Simulation summary

At the DFT-HSE06 level, the complex formed by germanium substituting for silicon and hydrogen in an interstitial position in β-Si₃N₄ in #176 (charge 0, spin 1/2, about Cs symmetry, nucleus: N with 2 Si at 1.72 to 1.73 Å and 1 Ge at 1.88 Å, 1.88 Å from the atom with the most spin, mean of 2 alike) (remark: this charge is never the stable one) shows an isotropic ¹⁴N hfcc of 10.5 MHz, a dipolar hyperfine coupling T of ¹⁴N (A∥ = A_iso + 2T) of 4.19 MHz, a ¹⁴N nuclear quadrupole coupling constant of -2.41 MHz, an asymmetry parameter η of 0.66, a site spin magnetisation (Voronoi-cell integration) of 0.076 electrons and a PAW-sphere s spin population of the atom of 0.004 electrons.

At the rev-vdW-DF2 level, Al(CH3CH(CH2)CH3)2(EtCp) adsorbed on Al/Co-terminated CoAl(110) (remark: the program warned about an electronic state) shows a minimum adsorbate–surface Al–Co distance of 2.45 Å, a shortest aluminum-aluminum bond from adsorbate to surface of 2.63 Å, a minimum adsorbate–surface H–Co distance of 1.77 Å, a minimum adsorbate–surface C–Co distance of 2.05 Å, a minimum adsorbate–surface C–Al distance of 2.21 Å and a longest aluminum-carbon bond length in the adsorbate of 2.20 Å.

According to PBE0-D3(BJ)//ωB97X-D3(BJ), the gas-phase dissociative electron attachment e⁻ + Sn(iPr)(NMe2) → Sn(NMe2) + iPr⁻ (remark: not checked against measurements) has a thermochemical threshold at 0 K of 2.36 eV.

According to TASK, hcp Ti (remark: not checked against measurements; the lattice has imaginary phonons at 295 K in one or more functionals) has a (ρ₀λ)_a, constant mean free path of 12.9 ×10⁻¹⁶ Ω m², a ρλ along the c axis at constant λ of 11.2 ×10⁻¹⁶ Ω m² and a (ρ₀λ)_avg, average over transport directions, constant mean free path of 12.3 ×10⁻¹⁶ Ω m².

According to binary-encounter-Bethe (BEB) theory on Hartree-Fock orbitals with an ωB97M-V threshold, gaseous ScOBr (name: bromooxoscandium) (remark: not checked against measurements; Hartree-Fock's electronic state may differ from DFT's) has a ⟨σ_ion v⟩ for Maxwellian electrons at kT_e = 2 eV of 3.3e-16 m³/s, a ⟨σ_ion v⟩ for Maxwellian electrons at kT_e = 3 eV of 2.7e-15 m³/s, a ⟨σ_ion v⟩ for Maxwellian electrons at kT_e = 5 eV of 1.6e-14 m³/s and a ⟨σ_ion v⟩ for Maxwellian electrons at kT_e = 10 eV of 7.5e-14 m³/s.

According to r2SCAN on r2SCAN+rVV10 geometries, one H2 molecule in amorphous Al3O3N (remark: not checked against measurements; a learned potential made the glass; for the intact gas, which may also react with the glass) has an insertion energy at the most favorable site (from the gas phase, negative when bound, median across 5 cells) of 0.47 eV.

According to PBEsol on rescaled r2SCAN geometries, a free-standing 1.77 nm thick (001) film of NbAs in I41md (12 atomic layers, unlike faces with the top one Nb-terminated, 300 K, current along the less conductive in-plane <100> axis) (remark: not checked against measurements) has a width-normalised Sharvin conductance GSh/W of 7.44 G₀/nm, a Sharvin conductance per unit area of 0.329 ×10¹⁵ S/m², an area-normalized ballistic conductance relative to bulk of 6.05, a conductivity ratio σ/σ_bulk assuming equal, constant relaxation times of 4.19 and a relative contribution of the majority spin channel to the total ballistic conductance of 50 %.

According to r2SCAN+rVV10, the 180° DW on (21-30) in wurtzite-type Al₀.₆₃₀Sc₀.₃₇₀N (kinked IDB*, kink spacing 2½ cells, migrating by kink motion, single random configuration of 216 sites) (remark: not checked against measurements) has an areal energy density of the domain wall of 199 mJ/m².

At the rev-vdW-DF2//r2SCAN+rVV10 level, gaseous AlF2Br (remark: only r2SCAN+rVV10 has a lab check's verdict) shows a dimer formation energy from two monomers per dimer, negative if bound of -1.84 eV.

At the DFT-r2SCAN level, an O atom (bonded to 1 In and 3 Zn; 2.84 Å from the defect) at an O vacancy holding one H (charge +1; as H on metal; the missing O was bonded to 1 In and 3 Zn; nearest metals Zn at 1.7 Å, In at 2.1 Å, Zn at 2.2 Å, Zn at 2.5 Å and Zn at 3.1 Å) in a-InZnO (In:Zn = 1:3) (remark: such values missed their lab check; a learned potential made the glass) shows a ¹⁷O quadrupole coupling C_Q (eQV_zz/h) of 2.89 MHz and an electric field gradient asymmetry parameter of 0.22.

According to ωB97M-V//ωB97X-D3(BJ), the gas-phase dissociation BH(OiPr)⁺ → BH + OiPr⁺ (rearranged) (remark: not checked against measurements) has an E_diss at 0 K of 4.79 eV.

At the r2SCAN+rVV10 level, a perovskite cell of 4 SrTiO₃ units with co-substitution of 1 Sr by La and 1 Ti by Al (most energetically favorable configuration examined, (001) film with -1% biaxial misfit strain, symmetry P2) (remark: not checked against measurements; for one orientation of the dopants) shows an oxygen character of the valence-band-edge states of 0.97 and a normalised weight w_Ti at the conduction band edge of 0.96.

According to HSE06-D3(BJ)//r2SCAN+rVV10, the reaction RuEt(CO)2* + H2 → RuH(CO)2* + C2H6 (with further changes of bonds) on Si(100)-(2×1), with one H on each dimer atom, carrying the product of Si-H* + RuCpEt(CO)2 → Si-RuEt(CO)2* + CpH (in-plane cell area 1.18 nm²) (remark: not checked against measurements; a lower path may exist) has a TS energy relative to separated reactants of -0.05 eV.

At the DFT-PBEsol level, a single Ir adatom at an A step (with a square microfacet), with Ni in every second site of its edge, of Ir(111) (remark: the adatom is metastable, as it's lower once it enters or rearranges the surface; the added element's arrangement is assumed) shows a distance to the nearest Ir atom at the step's foot of 2.50 Å, an AIM atomic charge at the step's foot of -0.10 e and an absolute Hirshfeld spin moment at the foot of the step of 0.00 Bohr magnetons.

According to transition-state theory on HSE06-D3(BJ)//r2SCAN+rVV10, the reaction Hthd → thd* + H* (by O-H scission; Hthd = 2,2,6,6-tetramethyl-3,5-heptanedione (enol)) on amorphous HfO2 with 6.7 OH per nm² (2.39 nm² cell, gas at 10 Pa) (remark: r2SCAN+rVV10 missed its lab check on sticking probabilities; a lower path may exist; an unconfirmed saddle; one patch of a glass that a learned potential made; other bonds change too; the product can fall back, so it assumes a further step that takes 1 s; with estimated vibrations) has a log10 of the net rate per site in s⁻¹ at 150 °C, for this reaction in the absence of competing ones of 0.6, a log10 of the net rate per site in s⁻¹ at 250 °C, for this reaction in the absence of competing ones of 0.5, a log10 of the net rate per site in s⁻¹ at 350 °C, for this reaction in the absence of competing ones of -0.6 and a log10 of the net rate per site in s⁻¹ at 450 °C, for this reaction in the absence of competing ones of -2.5.

At the DFT-r2SCAN level, fluorine in an interstitial position in c-In₂O₃ (charge state -1) (remark: such values missed their lab check, which had only other elements) shows an In 3d core-electron binding energy shift ΔCEBE referenced to defect-free bulk (initial-state model, mean of 3 atoms at a distance of 2.2 Å from the defect centre) of -0.37 eV, an initial-state chemical shift of the indium 3d binding energy for one atom 2.4 Å from the centre of the defect, referenced to the perfect lattice of -0.20 eV, an In 3d core-electron binding energy shift ΔCEBE referenced to defect-free bulk (initial-state model, mean of 2 atoms at a distance of 3.8 Å from the defect centre) of -0.37 eV and an In 3d core-electron binding energy shift ΔCEBE referenced to defect-free bulk (initial-state model, mean of 2 atoms at a distance of 4.2 Å from the defect centre) of -0.43 eV.

According to r2SCAN with semicore states, a Ga atom (bonded to 4 O at 1.82 to 1.90 Å) in InGaZnO₄ (amorphous, low density, 5.53 g/cm³) (pristine structure from quench run 8) (remark: such values missed their lab check; a learned potential made the glass) has a C_Q (e²qQ/h) of ⁷¹Ga of 23.1 MHz.

According to r2SCAN with spin–orbit coupling + Boltzmann transport with a constant relaxation time, orthorhombic Li₄La₃Ge₄ in #71 (r2SCAN-optimized geometry with lattice parameters a < b < c) (remark: the same calculation in r2SCAN missed its lab check on Hall coefficients for a constant mean free path; so anisotropic that a polycrystal's value can lie far from the mean) has a low-field ordinary Hall constant at 295 K for a field applied along the a direction (positive if hole-like) of -2.28 ×10⁻¹⁰ m³/C, an initial slope dρ_H/dB of the ordinary Hall resistivity for B ∥ b at 295 K (negative if electron-like) of 8.09 ×10⁻¹⁰ m³/C, a 295 K low-field ordinary Hall coefficient (B along c, electrons negative, holes positive) of 16.0 ×10⁻¹⁰ m³/C and a 295 K ordinary Hall coeff. (low field, avg. over directions, − for electrons, + for holes) of 7.26 ×10⁻¹⁰ m³/C.

According to DFT-r2SCAN, N on O's site in amorphous Ga-Zn oxide (Ga:Zn = 2:1) (at an O site originally bonded to Ga at 1.86 Å, Ga at 1.92 Å, Ga at 2.02 Å) (remark: a learned potential made the glass; not checked against measurements, and a related check on crystals missed; one site in one model) has a reaction energy ΔE for V_O (charge 0) + ½N₂ → filled site (charge -1) with EF at the conduction band minimum (negative if favourable) of -0.82 eV and a reaction energy ΔE for V_O (charge +2) + ½N₂ → filled site (charge -1) with EF at the conduction band minimum (negative if favourable) of -0.64 eV.

At the DFT-r2SCAN level, an H-occupied O vacancy in amorphous Sn-Zn oxide with Sn:Zn = 1:2 (defect charge -1, Sn–H bond of 1.70 Å, H to nearest O 2.29 Å) (remark: a learned potential made the glass; this method's wavenumbers just missed their lab check) shows a maximum harmonic vibrational wavenumber of H of 1949 cm^-1 and a Bader atomic charge of H of -0.25 e.

At the r2SCAN+rVV10 level, Mo(CO)6 adsorbed on a full inhibitor layer of butanethiol (bound by BuSH → C4H9S* + ½ H2; 5.9 per nm²) on bare (110) face of molybdenum (in-plane cell area 1.54 nm²) shows a shortest O–H distance between the molecule and an inhibitor (O in the molecule, H in the inhibitor) of 2.63 Å, a precursor Mo height relative to the top of the undisturbed layer (highest heavy atom) of 3.9 Å and a net charge of the adsorbed molecule by Bader charge analysis of -0.09 e.

According to HSE06 on r2SCAN+rVV10 geometries, hexagonal layered ZnO with the atomic layers fixed flat (in-plane cell vectors of the wurtzite phase's (0001) plane scaled by 0% biaxial strain) (remark: this method missed its lab check) has a computed band gap of 2.86 eV.

According to PBEsol ΔSCF on r2SCAN+rVV10 geometries, an N atom (in C2H6NSi; bonded to 2 C and Si) of reacted SiH3(NMe2) (split into C2H6NSi (on Rh) and 3 × H (on Rh)) on bare Rh(111) (coverage 1.01 per nm²) (remark: its lab check passed, but had no case like this; other products may be lower) has a N 1s core-level binding energy relative to EF (calibrated against one experimental peak) of 398.45 eV.

At the PBE0-D3(BJ)//ωB97X-D3(BJ) level, the gas-phase dissociative ionization e⁻ + EtC≡CEt → CH3CH2CC + C2H5⁺ + 2 e⁻ (parent molecule: 3-hexyne) shows a thermochemical threshold at 0 K of 13.46 eV.